DFT results

When vanadium incorporated on the molybdenum sublattice in magnesium molybdenum fluoride (MgMoF6) (No. 163) (site fraction 1/6) is calculated with PBEsol (remark: doubtful: two programs disagree under PBEsol), the spin polarization around the Fermi energy is 99.98 % and the total magnetic moment per cell is 11 μ_B. When Rh_{Si} in Heusler Co2FeSi (site fraction 1/8) is calculated with r²SCAN, the spin polarization around the Fermi energy is -7.05 % and the largest local magnetic moment (spin contribution) is 3.090 μ_B. We ran BEEF-vdW on the (11-20) surface of CoAg3Cu2 (P3m1) (5.4 Å film) (remark: doubtful) and found that its spin polarization around the Fermi energy is -44.27 %. We ran r2SCAN+rVV10 on Cl_{F} in francium copper fluoride (Fr2CuF6) (No. 225) (site fraction 1/24) and found that its spin polarization around the Fermi energy is 87.69 %, its total magnetic moment per cell is 4 μ_B and its largest local magnetic moment (spin contribution) is 0.586 μ_B. We ran AM05 on the (11-20) face of CoPt2Cu intermetallic (No. 160) (8.0 Å thin film) (remark: doubtful) and found that its spin polarization around the Fermi energy is -42.37 %. We ran TM on neutral V_{Hf} (site 2 of 2) in Hf3TaFe4 intermetallic (No. 123) (supercell size: 32 atoms) (remark: doubtful: the cells may be in different spin or electronic states, so their differences needn't come from the stated change) and found that its spin polarization around the Fermi energy is 1.98 % and its total magnetic moment per cell is 0.267 μ_B. When K2NaLi3Ni2O4 (C222) is calculated with r²SCAN, the spin polarization around the Fermi energy is -100 % and the largest local magnetic moment (spin contribution) is 0.774 μ_B. We ran r2SCAN+rVV10 on neutral Cu_{Ni} in NiCu intermetallic (No. 194) (supercell size: 36 atoms) and found that its spin polarization around the Fermi energy is -40.86 % and its largest local magnetic moment (spin contribution) is 0.352 μ_B. We ran r²SCAN on Heusler FeCo2Ge (No. 225) (remark: doubtful) and found that its spin polarization around the Fermi energy is 10.45 %. When the (110) surface of Co5Pd (P4/mmm) (7.2 Å film) is calculated with PBEsol (remark: doubtful), the spin polarization around the Fermi energy is -79.78 %. We ran r2SCAN+rVV10 on Pd_{Mg} in spinel Mg2VO4 (site fraction 1/16) and found that its spin polarization around the Fermi energy is 99.86 %, its total magnetic moment per cell is 6 μ_B and its largest local magnetic moment (spin contribution) is 1.057 μ_B. We ran r²SCAN on Pb_{Al} (next to 9 Al and 3 Cr) in CrAl5 intermetallic (No. 15) (site fraction 1/30) (remark: doubtful: the run may have ended in a false, metastable or unconverged electronic or spin state) and found that its spin polarization around the Fermi energy is 4.20 % and its total magnetic moment per cell is 5.812 μ_B. We ran PBEsol on a neutral N-on-C antisite (next to 3 Hf and 3 V) in Hf5VC2N4 (P3m1) (48-atom cell) and found that its spin polarization around the Fermi energy is 1.61 % and its largest local magnetic moment (spin contribution) is 0.301 μ_B. We ran PBEsol on Ni_{Co} in Fe2Co intermetallic (No. 187) (12.5% Ni doping) (remark: doubtful) and found that its spin polarization around the Fermi energy is 13.48 % and its largest local magnetic moment (spin contribution) is 1.541 μ_B. We ran rVV10 on tantalum tungsten rhenium selenide (TaW2ReSe8) (No. 25) and found that its spin polarization around the Fermi energy is 2.43 %, its highest phonon frequency at q = 0 for the cell used in the calculation is 273.2 cm^-1, its largest local magnetic moment (spin contribution) is 0.160 μ_B and its ν_VRH is 0.239. We ran PBEsol on Sn_{Ga} (14-fold site) in CrCo4Ga3 intermetallic (No. 123) (16.7% Sn doping) (remark: doubtful: the average over energy may be far from the value at the Fermi level itself, and can even change the other way) and found that its spin polarization around the Fermi energy is 37.63 %. We ran vdW-DF on Fe_{Rh} in RhCu2 intermetallic (No. 164) (site fraction 1/9) (remark: doubtful) and found that its spin polarization around the Fermi energy is -6.39 % and its total magnetic moment per cell is 3.119 μ_B. We ran r2SCAN+rVV10 on Cr_{Au} in NiAs-type AuSn (site fraction 1/16) and found that its spin polarization around the Fermi energy is -4.40 % and its largest local magnetic moment (spin contribution) is 3.772 μ_B. We ran HSE12 on the (1 0 0) face of GdCuGa3 intermetallic (No. 107) (4.1 Å thin film) and found that its spin polarization around the Fermi energy is -21.75 % and its largest local magnetic moment (spin contribution) is 7.152 μ_B. When the (1 0 0) face of MgFe4Sn6 intermetallic (No. 121) (9.8 Å thin film) is calculated with optB88-vdW (remark: doubtful), the spin polarization around the Fermi energy is -28.31 %. We ran r²SCAN on a (010) film of Pt5Ni (about 12 Å thick, with Cu for the outermost Pt) and found that its spin polarization around the Fermi energy is -44.36 % and its largest local magnetic moment (spin contribution) is 0.906 μ_B. We ran PBEsol on Cd_{Al} in TiFe2Al intermetallic (No. 123) (12.5% Cd doping) (remark: doubtful: the average over energy may be far from the value at the Fermi level itself, and can even change the other way) and found that its spin polarization around the Fermi energy is -42.56 %. We ran r²SCAN on Li_{Au} (next to 2 Au and 10 Ni) in Ni13Au3 intermetallic (No. 38) (site fraction 1/6) (remark: doubtful: the average over energy may be far from the value at the Fermi level itself, and can even change the other way) and found that its spin polarization around the Fermi energy is -72.37 %. When potassium lanthanum iron oxide (KLaFe2O6) (No. 123) is calculated with WC (remark: doubtful), the spin polarization around the Fermi energy is -30.57 %.